Simulation summary

Crystal; Space group; Case; Theory; Remark; Calculated minimum direct energy gap [eV]
C12Cl8N4S2; C2/m; -; LDA; doubtful: the gap is so narrow that the bands may be crossed or inverted; 0.070
C7H3IN4; P2_1; under 4.5 GPa pressure; HSE06+D3(BJ); -; 3.136
Mg2ZnO3; I4/mmm; (100) in-plane biaxial strain of -0.5%; HSE06@PBE; -; 5.122
ordered Hg0.2Cd0.8S; I-4; -; DSH; -; 1.942